- tetragonal Ta4FeRh(101) (No. 124), 3.9 Å thin film: GGA-PBEsol work function 4.4 eV
- MgZrAg, (110)-oriented film, approximately 12 Å thick, indexed in the ordered unit cell, with Au on the outermost Ag sites: r²SCAN work function 4.0 eV
- cubic TaV2Ru(110) (No. 216), 8.6 Å thin film: r²SCAN work function 4.7 eV
- orthorhombic Ca2AgIn(001) (No. 51), 10.5 Å thin film: WC work function 3.4 eV
- VMo4Si3 (I4/mcm), (101) surface, 6.4 Å film: r²SCAN work function 4.3 eV
- triclinic Ag7Cu2(001) (No. 2), 12.0 Å thin film: GGA-PBEsol work function 4.4 eV
- tetragonal V4Al3(100) (No. 139), 4.7 Å thin film: r²SCAN work function 3.6 eV
- orthorhombic Ti3Cr2N5(001) (No. 71), 21.9 Å thin film: GGA-PBEsol work function 3.4 eV
- hexagonal LaPdGa(10-10) (No. 189), 18.6 Å thin film: MS-B86bl work function 2.3 eV
- Ti5Si (R32), (10-10) surface, 7.2 Å film: GGA-PBEsol work function 3.5 eV
- tetragonal VPd2NiGe2(001) (No. 115), 13.3 Å thin film: HSE06 (remark: doubtful) work function 4.7 eV
- tetragonal Rh4CoAl5(110) (No. 123), 8.3 Å thin film: HSE06 (remark: doubtful) work function 4.7 eV
- tetragonal SrPdAuAs2(100) (No. 129), 4.5 Å thin film: r²SCAN+rVV10 (remark: doubtful) work function 4.0 eV
- orthorhombic Ba2Pb(001) (No. 62), 21.2 Å thin film: r²SCAN work function 2.8 eV
- monoclinic Y4CoAg(100) (No. 15), 12.2 Å thin film: vdW-DF-cx work function 2.9 eV
- Sc2SnN, (11-20)-oriented film, approximately 10 Å thick, indexed in the ordered unit cell, with Al on the outermost Sc sites: HSE06 work function 4.3 eV
- Pd5SnSe2, freestanding sheet: HISS (remark: doubtful) work function 5.5 eV
- Co2Ag (P-3m1), (10-10) surface, 4.5 Å film: HISS work function 4.3 eV
- monoclinic Ba2YS3(010) (No. 12), 18.9 Å thin film: HSE06 work function 2.3 eV
- monoclinic WSi2O6(001) (No. 15), 4.8 Å thin film: GGA-PBEsol work function 5.3 eV
- rhombohedral ScIr2Ga4(0001) (No. 166), 20.7 Å thin film: r²SCAN+D3(BJ)+SOC work function 4.2 eV
- NaSmSe2 (R-3m), (11-20) surface, 4.2 Å film: GGA-PBEsol work function 4.7 eV
- tetragonal Sc2RuZn4(100) (No. 129), 13.4 Å thin film: r²SCAN work function 4.1 eV
- orthorhombic WMo2Ge6(010) (No. 69), 8.2 Å thin film: r²SCAN work function 4.5 eV
- tetragonal Ta5Se2 (No. 139), freestanding sheet, 1-layer slab: LDA work function 4.1 eV
- TaGe2 (P6222), (0001) surface, 4.5 Å film: GGA-PBEsol (remark: doubtful) work function 4.4 eV
- tetragonal HfTaC2(100) (No. 129), 4.8 Å thin film: HSE12s work function 3.8 eV
- cubic Co2GaAl(110) (No. 225), 4.0 Å thin film: MVS (remark: doubtful) work function 4.6 eV
- MgMnRhPt, (110) film, about 9 Å thick, with Cd for the outermost Mg: r²SCAN work function 4.5 eV
- ZrS, (100) film, about 9 Å thick: GGA-PBEsol work function 3.3 eV
- FeNi5 (Cmmm), (010) surface, 15.6 Å film: r²SCAN work function 4.7 eV
- Hf4ZrRh (P4/mmm), (110) surface, 9.1 Å film: rMS-RPBEl work function 3.8 eV